Calculated properties

InGaZnO4 (R3m) with Hf on 6.25% of the Zn sites (7.7×10²⁰ cm⁻³), crystal with Ga and Zn in separate layers, periodic array of neutral dopants, at the undoped r2SCAN lattice, no spin-orbit coupling by TASK on r2SCAN geometries (remark: the same calculation in HSE06 missed its lab check) -> theoretical band gap change of the undoped host at the same electron concentration in a jellium background -0.039 eV, optical bandgap increase of the undoped host with as many excess electrons in a homogeneous neutralizing background 1.337 eV, optical effective mass m*_opt of the dopant-free host with as many extra electrons and a uniform neutralizing background 0.503 m_0, unscreened plasma frequency of the undoped host with the same number of electrons in a jellium background 2.05 eV
Rh (Fm-3m, no. 225), randomly distributed substitutional Si on Rh sites, 12.0 for every 100 atomic sites of the perfect crystal by GGA-PBEsol -> N(EF) 1.1 states/(eV atom)